Calculated properties

Ti4C2O (001) (C2/m) (9.2 Å film) was studied in r2SCAN+D3(BJ), where its density of states within about 0.2 eV of the Fermi level equals 0.697 states/eV per atom.

IrHf2Si2 (100) (P4/mbm) (6.2 Å film) was studied in HSE06, where its density of states within about 0.2 eV of the Fermi level equals 0.527 states/eV per atom.

Ti3C2N (010) (Immm) (10.6 Å film) was studied in r2SCAN, where its density of states within about 0.2 eV of the Fermi level equals 0.196 states/eV per atom.

Cu7Ni3 (010) (C2/m) (5.3 Å film) was studied in PBEsol, where its density of states within about 0.2 eV of the Fermi level equals 1.109 states/eV per atom.

AuLa2Ge (110) (P4/mmm) (7.7 Å film) was studied in PBEsol, where its density of states within about 0.2 eV of the Fermi level equals 0.892 states/eV per atom.

W3Ta4Ti4 (110) (C2/m) (13.4 Å film) was studied in GAM, where its density of states within about 0.2 eV of the Fermi level equals 1.202 states/eV per atom.

Within HSE06, Au4Ag5In (C2/m) (remark: doubtful) is found to have a density of states within about 0.2 eV of the Fermi level of 0.208 states/eV per atom.

NiZrSi (100) (I4/mmm) (11.1 Å film) was studied in PBEsol, where its density of states within about 0.2 eV of the Fermi level equals 0.787 states/eV per atom.

The (11-20) surface of CoPt2Ni (R-3m) (4.0 Å film) was studied in PBEsol, where its density of states within about 0.2 eV of the Fermi level equals 1.518 states/eV per atom, its spin polarisation near the Fermi level equals -70.63 % and its largest spin moment on one atom equals 2.096 μB.

Within HSE06, the (10-10) surface of MgScCu2 (P63/mmc) (11.4 Å film) is found to have a density of states within about 0.2 eV of the Fermi level of 0.543 states/eV per atom.

The (10-10) surface of MgY2Rh3 (P-3m1) (4.0 Å film) was studied in HISS (remark: doubtful), where its density of states within about 0.2 eV of the Fermi level equals 0.338 states/eV per atom.

Within HSE06, Pd2HfP2 (11-20) (P-3m1) (7.8 Å film) is found to have a density of states within about 0.2 eV of the Fermi level of 0.359 states/eV per atom.

Cu2RhMg3 (P4/mmm) was studied in v2-sregTM, where its density of states within about 0.2 eV of the Fermi level equals 0.336 states/eV per atom.

Within HSE06, InAuSb (F-43m) is found to have a density of states within about 0.2 eV of the Fermi level of 0.487 states/eV per atom and a mean Fermi velocity of 8.955 10⁵ m/s.

The (100) surface of LaNi2Si2 (P4/nmm) (8.1 Å film) was studied in r2SCAN, where its density of states within about 0.2 eV of the Fermi level equals 0.401 states/eV per atom.

BiNiTe (11-20) (P3m1) (4.0 Å film) was studied in PBEsol (remark: doubtful), where its density of states within about 0.2 eV of the Fermi level equals 0.667 states/eV per atom.

A 2D sheet of CoO2 (R-3m) (2 layers) was studied in rVV10, where its density of states within about 0.2 eV of the Fermi level equals 0.788 states/eV per atom, its spin polarisation near the Fermi level equals -75.56 % and its largest spin moment on one atom equals 0.713 μB.

NiLa2S (001) (Cmcm) (8.2 Å film) was studied in HSE06, where its density of states within about 0.2 eV of the Fermi level equals 0.403 states/eV per atom.

Within PBEsol, ZnCuLaMg (110) (F-43m) (7.3 Å film) is found to have a density of states within about 0.2 eV of the Fermi level of 0.864 states/eV per atom.

Within r2SCAN+D3(BJ)+SOC, Ru3NbGe2 (110) (P4/mmm) (8.5 Å film) is found to have a density of states within about 0.2 eV of the Fermi level of 0.412 states/eV per atom.

Within vdW-DF-cx, Sn4Rh3 (R-3m) is found to have a density of states within about 0.2 eV of the Fermi level of 0.445 states/eV per atom.

A (100) slab of AgPd2Ti2 (about 15 Å thick (on the ordered crystal's own axes), with Au for the outermost Pd) was studied in HSE06, where its density of states within about 0.2 eV of the Fermi level equals 0.477 states/eV per atom, its spin polarisation near the Fermi level equals 6.82 % and its largest spin moment on one atom equals 1.334 μB.

Within HSEsol, Zn2Ca3Sr4 (010) (C2/m) (8.5 Å film) is found to have a density of states within about 0.2 eV of the Fermi level of 0.973 states/eV per atom.

Zn4PdPt (C2/m) was studied in HSE06, where its density of states within about 0.2 eV of the Fermi level equals 0.228 states/eV per atom.

Al2VTi (I4/mmm) was studied in r2SCAN, where its density of states within about 0.2 eV of the Fermi level equals 0.610 states/eV per atom and its mean Fermi velocity equals 3.747 10⁵ m/s.

Within optB88-vdW, the (110) surface of Ru2GeSn (P4/mmm) (6.5 Å film) is found to have a density of states within about 0.2 eV of the Fermi level of 0.969 states/eV per atom.

CuPtLa2Ge4 (010) (Amm2) (8.7 Å film) was studied in N12, where its density of states within about 0.2 eV of the Fermi level equals 0.529 states/eV per atom.

Within r2SCAN, the (100) surface of NiIn3 (P42/mnm) (10.1 Å film) is found to have a density of states within about 0.2 eV of the Fermi level of 0.530 states/eV per atom.

Sn2AuPdLa (100) (P4/nmm) (4.6 Å film) was studied in r2SCAN, where its density of states within about 0.2 eV of the Fermi level equals 0.699 states/eV per atom.

Within HISS, Cu5Pd4 (110) (I4/mmm) (11.3 Å film) is found to have a density of states within about 0.2 eV of the Fermi level of 0.252 states/eV per atom.

Within r2SCAN+SOC, Zr2Mg3 (0001) (R-3m) (12.9 Å film) is found to have a density of states within about 0.2 eV of the Fermi level of 1.472 states/eV per atom.

Within HSE06, Al2Co3Mo (110) (P4/mmm) (9.7 Å film) is found to have a density of states within about 0.2 eV of the Fermi level of 0.409 states/eV per atom.